DFT results

WC gives an isolated sheet of PdTe2 (remark: doubtful) a CBM effective mass of 1.28 m_0.

LDA gives B2NP in P-3m1 an average DOS within approximately ±0.2 eV of the Fermi level of 0.279 states/eV per atom and an average v_F of 9.877 10⁵ m/s.

LDA predicts that SnNb3 in Pm-3m, No. 221 has an average DOS within approximately ±0.2 eV of the Fermi level of 1.028 states/eV per atom.

PET-OMat-S (machine-learned potential) predicts that ZrCr3CN3 in P3m1, No. 156 has a bulk elastic modulus of 244 GPa.

r2SCAN gives SnTiPb2O6 in Pmm2, No. 25 (applied [010]–[001] shear of +5.4%) a CBM effective mass of 0.61 m_0.

PBEsol gives Ta2Pt3Se8 in Pbam, No. 55 a d_max from Pt to its first coordination shell of 2.887 Å.

PBE predicts that TiSnS2Se2 in Cm (-3.6% uniaxial strain along [100]) has an energy difference ΔE with respect to the unstrained lattice of 4.893 meV atom⁻¹ and a uniaxial stress σ (positive in tension) of -1.705 GPa.

PBEsol gives ScLaBiFeO6 in R3 (+1.5% uniaxial strain along [0001], other dimensions held) (remark: not the ground state) a net spin moment of 0.50 Bohr magnetons per atom.

PBEsol predicts that Mg2SSe in P3m1, No. 156 has a theoretical density of 2.728 g/cm3, a nearest-neighbor distance averaged over all atoms of 2.488 Å, a length of lattice vector a of 4.101 Å, a unit cell dimension c of 20.01 Å and an average nearest-neighbor distance at the 4-coordinate Mg site of 2.509 Å.

PBE gives SiGe in P3m1, No. 156 (1 GPa) a dilatation ΔV/V of -1.289 %.

PET-OMAD-S (machine-learned potential) gives TiMoN2 in P63/mmc a polycrystalline shear modulus in the Voigt-Reuss-Hill approximation of 202.0 GPa, a VRH-averaged elastic modulus E of 495.0 GPa, an elastic constant C11 of 531.4 GPa, an elastic constant C12 of 168.6 GPa, an elastic constant C13 of 150.9 GPa and an elastic constant C33 of 717.5 GPa.

PET-OMAD-S (machine-learned potential) gives AlGaIn4N6 in Cm, No. 8 (+1% [001] uniaxial strain) a cell volume per atom of 13.9 Å3/atom.